Simulation summary

According to transition-state theory on r²SCAN+rVV10, H2O adsorbed on a full inhibitor layer of trimethylamine (bound by NMe3 → C3H8N* + ½ H2; 3.2 per nm²) on clean (0001) facet of Ru (1.57 nm² cell, gas at 10 Pa) (remark: this method missed its lab check on layers' densities and losses; includes a rearrangement of the surface) has a log10(θ) at adsorption-desorption equilibrium for the intact molecule, 250 °C, reactions ignored of -5.2. At the transition-state theory on ωB97M-V//r²SCAN+rVV10 level, H2 adsorbed on hydroxylated monoclinic ZrO2(-111), with 4.5 bridging OH per nm², carrying the product of Mo(C6H6)2 → Mo(C6H6)* + C6H6 (1.33 nm² cell, gas at 10 Pa) (remark: not checked against measurements; the precursor's own reaction is doubtful) shows a log10(θ) at adsorption-desorption equilibrium for the intact molecule, 250 °C, reactions ignored of -7.6. At the transition-state theory on rev-vdW-DF2//r²SCAN+rVV10 level, H2 adsorbed on a full inhibitor layer of butanoic acid (bound by nPrCOOH → C4H7O2* + ½ H2; 5.6 per nm²) on clean TiN(100) surface (1.78 nm² cell, gas at 10 Pa) (remark: r2SCAN+rVV10 missed its lab check on layers' densities and losses) shows a log10(θ) at adsorption-desorption equilibrium for the intact molecule, 250 °C, reactions ignored of -7.1. According to transition-state theory on rev-vdW-DF2//r²SCAN+rVV10, RuO4 adsorbed on Si$_{0.5}$Ge$_{0.5}$(100) whose mixed Si-Ge dimers bear OH on Si and H on Ge, on alternating sides of the row (1.22 nm² cell, gas at 10 Pa) (remark: not checked against measurements; a lower, reacted state exists; an electron probably moves on adsorption; one random arrangement of the alloy) has a log10(θ) at adsorption-desorption equilibrium for the intact molecule, 250 °C, reactions ignored of -5.3. At the transition-state theory on rev-vdW-DF2//r²SCAN+rVV10 level, dicobalt hexacarbonyl tert-butylacetylene adsorbed on amorphous Si3N4 with 4.3 NH2 and 4.3 NH per nm² (1.16 nm² cell, gas at 10 Pa) (remark: not checked against measurements; a lower, reacted state exists; one patch of a glass that a learned potential made; the slab has a lower form) shows a log10(θ) at adsorption-desorption equilibrium for the intact molecule, 250 °C, reactions ignored of -7.8. According to transition-state theory on rev-vdW-DF2//r²SCAN+rVV10, MoO2Cl2 adsorbed on a full inhibitor layer of pyridine (bound by pyridine → C5H4N* + ½ H2; 5.2 per nm²), less one molecule per cell, on bare cubic TaN(100), distorted (1.54 nm² cell, gas at 10 Pa) (remark: not checked against measurements; its electronic state is in doubt; the ideal slab's distortion is peculiar to this cell; with estimated vibrations) has a log10(θ) at adsorption-desorption equilibrium for the intact molecule, 400 °C, reactions ignored of 0.0. At the transition-state theory on HSE06-D3(BJ)//r²SCAN+rVV10 level, tetrakis(dimethylamido)hafnium adsorbed on a full inhibitor layer of pinacolborane (bound by HBpin + H* → BC6H12O2* + H2; 3.3 per nm²) on non-crystalline HfO$_{2}$ with 6.7 surface OH groups per square nanometer (1.19 nm² cell, gas at 10 Pa) (remark: not checked against measurements; one patch of a glass that a learned potential made; with estimated vibrations) shows a log10(θ) at adsorption-desorption equilibrium for the intact molecule, 250 °C, reactions ignored of -9.5. According to transition-state theory on rev-vdW-DF2//r²SCAN+rVV10, (cyclopentadienyl)trimethoxohafnium adsorbed on a full inhibitor layer of aniline (bound by aniline → C6H6N* + ½ H2; 5.4 per nm²), less one molecule per cell, on clean (111) facet of Cu (1.48 nm² cell, gas at 10 Pa) (remark: not checked against measurements; with estimated vibrations) has a log10(θ) at adsorption-desorption equilibrium for the intact molecule, 250 °C, reactions ignored of -10.5. According to transition-state theory on rev-vdW-DF2//r²SCAN+rVV10, MoCl5 adsorbed on a full inhibitor layer of aniline (bound by aniline → C6H6N* + H*; 3.6 per nm²) on bare CoSi2(111), ending in a Si-Co-Si trilayer (1.10 nm² cell, gas at 10 Pa) (remark: not checked against measurements; the adsorbed precursor is ionized, so this holds only at about one per cell; with estimated vibrations) has a log10(θ) at adsorption-desorption equilibrium for the intact molecule, 400 °C, reactions ignored of -6.5. At the transition-state theory on r²SCAN+rVV10 level, Ge2H6 adsorbed on hydrogen-terminated silicon (110) surface with one H atom on each topmost Si (1.25 nm² cell, gas at 10 Pa) (remark: not checked against measurements) shows a log10(θ) at adsorption-desorption equilibrium for the intact molecule, 250 °C, reactions ignored of -9.8. At the transition-state theory on ωB97M-V//r²SCAN+rVV10 level, tricarbonyl(trimethylenemethane)ruthenium adsorbed on a full inhibitor layer of (dimethylamino)dimethyl(octyl)silane (bound by SiMe2(nOct)(NMe2) + H* → SiC10H23* + C2H7N; 2.8 per nm²) on non-crystalline SiO$_{2}$ with 4.1 surface OH groups per square nanometer (1.45 nm² cell, gas at 10 Pa) (remark: not checked against measurements; one patch of a glass that a learned potential made; the slab has a lower form; with estimated vibrations) shows a log10(θ) at adsorption-desorption equilibrium for the intact molecule, 250 °C, reactions ignored of -6.2. At the transition-state theory on rev-vdW-DF2//r²SCAN+rVV10 level, MoCl5 adsorbed on a full inhibitor layer of 1,2-ethanedithiol (bound by ethanedithiol → C2H5S2* + ½ H2; 3.4 per nm²), less one molecule per cell, on clean (110) facet of W (1.48 nm² cell, gas at 10 Pa) (remark: not checked against measurements; the inhibitors move aside, over an unknown barrier; with estimated vibrations) shows a log10(θ) at adsorption-desorption equilibrium for the intact molecule, 400 °C, reactions ignored of 0.0. At the transition-state theory on optB88-vdW//r²SCAN+rVV10 level, H2 adsorbed on a full inhibitor layer of pyridine (bound by pyridine → C5H4N* + ½ H2; 4.6 per nm²) on bare Mo(110) (1.54 nm² cell, gas at 10 Pa) (remark: r2SCAN+rVV10 missed its lab check on layers' densities and losses) shows a log10(θ) at adsorption-desorption equilibrium for the intact molecule, 250 °C, reactions ignored of -7.4. According to transition-state theory on optB88-vdW//r²SCAN+rVV10, methoxo(methyl)bis(methylcyclopentadienyl)hafnium adsorbed on 4H-SiC(0001), with one OH on each top Si atom (0.98 nm² cell, gas at 10 Pa) (remark: not checked against measurements; on the hexagonally stacked one of this polytype's two terraces) has a log10(θ) at adsorption-desorption equilibrium for the intact molecule, 250 °C, reactions ignored of -5.8. According to transition-state theory on r²SCAN+rVV10, tricarbonyl(trimethylenemethane)ruthenium adsorbed on a full inhibitor layer of 3-hexyne (bound by hexyne → C6H10*; 0.6 per nm²) on model Ru native oxide: disordered RuO$_{2}$ overlayer on Ru(0001), 3.8 OH per nm² (1.57 nm² cell, gas at 10 Pa) (remark: not checked against measurements; one patch of a glass that a learned potential made; with estimated vibrations) has a log10(θ) at adsorption-desorption equilibrium for the intact molecule, 250 °C, reactions ignored of -4.8. At the transition-state theory on optB88-vdW//r²SCAN+rVV10 level, H2 adsorbed on AlN(0001) with its topmost Al atoms 75% NH$_{2}$-capped and 25% NH$_{3}$-capped, following MoOF$_{4}$ chemisorption via N-H* + MoOF$_{4}$ → N-MoOF$_{3}$* + HF (1.00 nm² cell, gas at 10 Pa) (remark: not checked against measurements; the polar slab has an unscreened field; the precursor's own reaction is doubtful; the reference surface relaxed to a lower form) shows a log10(θ) at adsorption-desorption equilibrium for the intact molecule, 250 °C, reactions ignored of -7.9. According to transition-state theory on optB88-vdW//r²SCAN+rVV10, H2 adsorbed on amorphous MoO3 with 4.1 OH per nm² (a model of molybdenum's native oxide), carrying the product of O-H* + Ru(acac)2(CO)2 → O-Ru(acac)(CO)2* + Hacac (1.46 nm² cell, gas at 10 Pa) (remark: not checked against measurements; one patch of a glass that a learned potential made; the precursor's own reaction is doubtful) has a log10(θ) at adsorption-desorption equilibrium for the intact molecule, 250 °C, reactions ignored of -7.6. According to transition-state theory on optB88-vdW//r²SCAN+rVV10, (1-ethyl-1,4-cyclohexadiene)(ethylbenzene)ruthenium adsorbed on bare TiSi$_{2}$ (C54) (001) (1.57 nm² cell, gas at 10 Pa) (remark: not checked against measurements; the adsorbed molecule has a nearly broken bond; the slab has a lower form) has a log10(θ) at adsorption-desorption equilibrium for the intact molecule, 250 °C, reactions ignored of 0.0. According to transition-state theory on r²SCAN+rVV10, tricarbonyl(trimethylenemethane)ruthenium adsorbed on a full inhibitor layer of (dimethylamino)trimethylsilane (bound by SiMe3(NMe2) → SiC5H14N* + ½ H2; 2.0 per nm²) on bare Rh(111) (0.99 nm² cell, gas at 10 Pa) (remark: not checked against measurements; r2SCAN+rVV10's magnetism here may be an artefact; with estimated vibrations) has a log10(θ) at adsorption-desorption equilibrium for the intact molecule, 250 °C, reactions ignored of -6.8. According to transition-state theory on optB88-vdW//r²SCAN+rVV10, MoO2Cl2 adsorbed on hydroxylated rutile SnO2(110), with 4.7 terminal OH and 4.7 bridging OH per nm² (1.29 nm² cell, gas at 10 Pa) (remark: not checked against measurements; sensitive to the slab's thickness) has a log10(θ) at adsorption-desorption equilibrium for the intact molecule, 250 °C, reactions ignored of -6.0. At the transition-state theory on optB88-vdW//r²SCAN+rVV10 level, MoCl5 adsorbed on a full inhibitor layer of butanethiol (bound by BuSH → C4H9S* + H*; 4.4 per nm²) on clean (010) surface of orthorhombic NiSi (Pnma, b < a and b < c) (1.13 nm² cell, gas at 10 Pa) (remark: not checked against measurements; each molecule is taken to wait as the bound ion; the adsorbed precursor is ionized, so this holds only at about one per cell; the slab has a lower form; with estimated vibrations) shows a log10(θ) at adsorption-desorption equilibrium for the intact molecule, 400 °C, reactions ignored of -1.8. At the transition-state theory on rev-vdW-DF2//r²SCAN+rVV10 level, H2 adsorbed on amorphous Al$_{2}$O$_{3}$ surface of 7.2 OH/nm² carrying the O-MoOF$_{3}$* product of the MoOF$_{4}$ step O-H* + MoOF$_{4}$ → O-MoOF$_{3}$* + HF (1.11 nm² cell, gas at 10 Pa) (remark: not checked against measurements; one patch of a glass that a learned potential made; the slab has a lower form) shows a log10(θ) at adsorption-desorption equilibrium for the intact molecule, 250 °C, reactions ignored of -8.1. At the transition-state theory on optB88-vdW//r²SCAN+rVV10 level, tetrakis(dimethylamido)hafnium adsorbed on a full inhibitor layer of butylphosphonic acid (bound by BuPO3H2 → PC4H10O3* + H*; 2.8 per nm²) on OH-terminated wz-CoO(0001), 5.7 bridge-bonded OH per nm², a model for cobalt's native oxide (1.40 nm² cell, gas at 10 Pa) (remark: not checked against measurements; this method nearly closes the oxide's gap; with estimated vibrations) shows a log10(θ) at adsorption-desorption equilibrium for the intact molecule, 250 °C, reactions ignored of -3.2. According to transition-state theory on optB88-vdW//r²SCAN+rVV10, HfCl4 adsorbed on a full inhibitor layer of butylphosphonic acid (bound by BuPO3H2 → PC4H10O3* + ½ H2; 4.8 per nm²), less one molecule per cell, on clean (111) facet of Pt (1.67 nm² cell, gas at 10 Pa) (remark: not checked against measurements; the reference layer relaxed to a lower form; with estimated vibrations) has a log10(θ) at adsorption-desorption equilibrium for the intact molecule, 250 °C, reactions ignored of 0.0.